{"formula": "the product complex of the gas-phase ligand exchange MoCp2Cl2 + Al(CH3)3 → Mo(CH3)Cp2Cl + Al(CH3)2Cl", "case": "singlet", "xc": "ωB97X-D3(BJ)", "remark": "spin-contaminated", "length of the Mo–Cl bond that is cleaved in the reaction [angstrom]": 4.10, "Mayer bond order of the reaction's scissile Mo–Cl bond": 0.02, "length of the Al–C bond that is cleaved in the reaction [angstrom]": 5.22, "Mayer bond order of the reaction's scissile Al–C bond": 0.00, "d(Mo–C) for the bond formed by the reaction [angstrom]": 2.21, "Mo-C Mayer bond order (bond formed by the reaction)": 1.04}